Calculated properties

At the PET-OMat-S (machine-learned potential) level, MnFe2Al4 [R-3m] (at 10 GPa) shows a volume of 12.7 Å³/atom. According to GGA-PBEsol, AlCr<sub>4</sub>Mn [F-43m, #216] (lattice fixed to that of WCr<sub>4</sub>Al) has a computed band gap of 0.00 eV. According to r²SCAN, HfPt<sub>2</sub>Ge<sub>2</sub> [I4/mmm, #139] has a volume of 17.3 Å³/atom. According to r²SCAN, CuNiO<sub>6</sub> [R-3, #148] has a computed band gap of 0.00 eV. At the GW (G₀W₀@HSE06) level, LiBSe2 [I-42d] shows a computed band gap of 3.34 eV. According to GGA-PBEsol, Mg3P2O8 [Cmce] has a formation energy of -2.68 eV/atom. In the lab, Mg3P2O8 (P21/c) shows a formation enthalpy of -3790 kJ/mol. According to GGA-PBEsol, Nb4Ru4CN3 [P-1] has a computed band gap of 0.00 eV. At the GGA-PBEsol level, Cr2VWN4 [P3m1] (remark: doubtful: the average over energy may be far from the value at the Fermi level itself, and can even change the other way) shows a density of states within about 0.2 eV of the Fermi level of 0.595 states/eV per atom.